Calculated properties

With one-shot HSE06 on r2SCAN+rVV10 orbitals and geometries, we obtain for a free-standing (-111) film of 6 cation layers cut from monoclinic (P21/c) ZrO2 (with 2 H2O taken up on each face, doped with 2 La for Zr and 1 O vacancy per 44 Å² cell, dopants in the middle layers) (remark: not checked against measurements; sensitive to the arrangement of H; the k-mesh can miss a band edge) a surface ionization potential on the side where the vacuum level lies higher of 7.46 eV, an IE (lower-E_vac face) of 7.15 eV, an electron affinity of the surface with the higher vacuum level of 2.53 eV, an electron affinity of the surface with the lower vacuum level of 2.22 eV and a calculated energy band gap (counting any surface states) of 4.9 eV.
With r2SCAN on HSE06 geometries, we obtain for Hf-site Mg paired with Hf-site Ta in HfO₂ (space group #29) (q = 0, S = 1/2, approximately C1 symmetry) (remark: this charge is never the stable one; the electron may be partly the host's own) an integrated spin density summed over all Hf sites of -0.03 electrons, an integrated spin density summed over all Mg sites of -0.01 electrons, an integrated spin density summed over all O sites of 1.03 electrons and an integrated spin density summed over all Ta sites of 0.00 electrons.
Calculations on the second transition state in the aqueous cleavage of the Si-O bond of Si(OH)2-O in the ring Si(OH)2O(SiH2O)3 (a cluster model of SiO2) by HF with HCl (3 further explicit waters, etchant at 1 mol/L, its parts already together, associative path; at this point: H transfer) with ωB97M-V/SMD//B3LYP-D4 yield a WBI of the Si–O bond to the leaving group of 0.42, an IAO charge on the central Si atom of 1.94 e and an IAO atomic charge on the departing O atom of -0.90 e.
With r2SCAN meta-GGA, we obtain for Zn at the Σ11(332)[1-10] STGB in bcc Mo (on Mo sites, solute coverage 4.3 atoms/nm²) a shortest Zn–Mo interatomic distance of 2.52 Å, a q_Bader(Zn solute) of -0.35 e and a grain boundary expansion relative to the clean boundary, measured along the boundary normal of -0.13 Å.
Calculations on Mg-site Sb in MgZnO₂ (space group #26) (ordered phase of the alloy) with r2SCAN with HSE06 band edges (remark: an unsure finite-size correction; the host's gap may be too narrow) yield a (+/3+) level relative to the valence band maximum of 1.75 eV and a (+/3+) level's depth below the conduction band minimum of 2.12 eV.
With r2SCAN + one-dimensional multiphonon theory with HSE06 coupling, we obtain for O-site S paired with a Ga vacancy in β-Ga₂O₃ (space group #12) (with the Ga site 4-coordinated by O (⟨d⟩ = 1.84 Å) and the O site 3-coordinated by Ga (⟨d⟩ = 1.87 Å), net spin moment 0 μ_B at q = +1, 1 μ_B at q = 0) (remark: one charge is never the lowest (negative U); the same atoms are lower as another defect; it has rearranged away from the named sites; the host also self-traps holes; such values missed their lab check badly, and real capture can be far faster) a direct multiphonon hole capture cross-section at 300 K, charge state 0 of 8.2e-17 cm².
Calculations on the gas-phase insertion CoCl2 + SiCl2 → Co(SiCl3)Cl with PW6B95-D3(BJ) on a saddle from the learned potential OrbMol-v2 (remark: not checked against measurements; DFT didn't confirm this saddle) yield a transition-state electronic energy relative to the separated reactants (quartet path) of -92.0 kJ/mol.
With r2SCAN+rVV10, we obtain for a shorted capacitor of tetragonal (P4mm) PbZr0.5Ti0.5O3 (001) between Cr(001) electrodes (16 cation planes thick, ending in (Zr,Ti)O2 below and PbO above, ordered alloy, bcc Cr strained to fit the film, abrupt single-domain model, polarized away from the top interface) (remark: not checked against measurements; sensitive to spin; carriers spilled into the film in r2SCAN+rVV10, so barriers and fields reflect a pinned band edge, not the interface) an out-of-plane electric field in the film (negative when opposite to the polarization) of -0.7 MV/cm.
Calculations on Ti/Ir(111) (single adatom, 1.5% biaxial compression) with transition-state theory on RPBE with r2SCAN+rVV10's prefactor (remark: not checked against measurements) yield a surface-diffusion hop rate per path, lowest-barrier direction, 25 °C of 2.5e+06 s⁻¹, a surface-diffusion hop rate per path, lowest-barrier direction, 100 °C of 4.3e+07 s⁻¹, a surface-diffusion hop rate per path, lowest-barrier direction, 250 °C of 1.1e+09 s⁻¹ and a surface-diffusion hop rate per path, lowest-barrier direction, 400 °C of 6.7e+09 s⁻¹.
With rev-vdW-DF2 on r2SCAN+rVV10 geometries, we obtain for one N₂ molecule on free-standing monolayer 1H-MoS₂ with a vacancy of one Mo and all its six S neighbours (at the transition state for permeation) (remark: the gas bonds to the opening on its way, and may stay there; the molecule can also react with the sheet) a net spin magnetic moment μ_s of 4 Bohr magnetons.
Calculations on an O atom (bonded to Ru, and to Al of the surface; one of 3 alike) of intact adsorbed RuO4 on bare Al(111) (coverage 0.91 per nm²) with RPBE ΔSCF on r2SCAN+rVV10 geometries (remark: not checked against measurements; at best metastable, as a reacted form is lower) yield a ΔBE(O 1s) vs. O bonded to Ru in RuO₄(g) (adsorbate-free surface work function Φ added) of -5.70 eV.
With RPBE on r2SCAN geometries, we obtain for Nb on Ti's site in amorphous TiB2 (mean over sites) (remark: not checked against measurements; a learned potential made the glass; sites were chosen for an easy hop of the host's atom) an E_b(solute–V_Ti), neighbouring pair, positive for attraction of 0.05 eV, a barrier to jump into a neighbouring Ti vacancy of 2.15 eV and a ΔQ relative to Ti self-diffusion (ΔE_m − E_b, vacancy mechanism, E_b > 0 for attraction) of 0.43 eV.
Calculations on interstitial Ti in zinc-blende GaAs (space group #216) (overall spin moment 2 μB when the defect charge is +2, 3 μB when it is +1) with HSE06 + one-dimensional multiphonon theory (remark: from an extrapolated curve; other routes probably dominate; depends on where the coupling is taken; such values missed their lab check badly, and real capture can be far faster) yield a direct multiphonon hole capture cross-section at 300 K, charge state +1 of 1.4e-23 cm², a direct multiphonon hole capture cross-section at 450 K, charge state +1 of 4.6e-22 cm², a hole capture coefficient C_p at 300 K by direct multiphonon capture, initial charge state +1 of 2.1e-16 cm³/s and an activation energy of the hole capture cross section near 300 K for charge state +1 of 0.23 eV.
With rev-vdW-DF2, we obtain for the SiBr₃CH₃/HfSi(210) adsorption system (Si-terminated surface, crystal axes chosen so that b < c < a) (remark: this method missed its lab check) an adsorption energy (negative values indicate binding) of -0.89 eV and a formation energy (gas-phase reference states: CH₄, SiH₄, HBr, H₂) of -3.14 eV.
With LAK, we obtain for N on O's site in a stack of amorphous HfO2 and amorphous SiO2 between TiN(001) electrodes with 1.7 more O per nm² (5.0 Å from the electrode's outer plane at interface 1 (with the amorphous HfO2), in the amorphous HfO2, at a site bonded to 4 Hf, 8.6×10¹³ per cm²) (remark: one site in one model) a charge state at the electrode Fermi level of -1 e, a number of electrons transferred from the defect to the electrode (Bader) of -0.45 and a Bader effective charge of the N atom (negative = electrons gained) of -1.82 e.
With LAK on r2SCAN geometries, we obtain for a Ga atom (bonded to 4 O; 3.23 Å from the defect) at an O vacancy holding one H (charge +1; as H on metal; the missing O was bonded to 2 Ga and 1 Zn; nearest metals Ga at 1.6 Å, Ga at 2.0 Å, Zn at 2.5 Å, Zn at 3.1 Å and Zn at 3.3 Å) in Ga-Zn-O in the amorphous phase (Ga:Zn at. ratio 1:1) (remark: such values missed their lab check; a learned potential made the glass) a ⁷¹Ga quadrupole coupling C_Q (eQV_zz/h) of 17.3 MHz.